First-principles data

crystal  system  theory  remark  result
clean (111) surface of aluminum  F atom (bonded to 2 Al of the surface; one of 2 alike) of reacted ClF3 (split into Cl (on Al) and 3 × F (on Al)), surface coverage 0.91 nm⁻²  PBEsol ΔSCF on r2SCAN+rVV10 geometries  its lab check passed, but had no case like this; other products may be lower  F 1s BE (vs. E$_{F}$, one-point calibration to experiment) 685.61 eV
chlorine-terminated silicon (111) with one chlorine atom on each outermost silicon atom  F atom (bonded to Si of the surface; F-surface Si 1.60 Å) of reacted ClF3 (split into Cl (on Si), 2 × F (on Si) and Cl2FSi (with Cl2Si from the slab, with no bond to the surface)), surface coverage 0.87 nm⁻²  r2SCAN ΔSCF on r2SCAN+rVV10 geometries  other products may be lower  F 1s BE (vs. E$_{vac}$ of the adsorbate-free surface, one-point calibration to experiment) 690.91 eV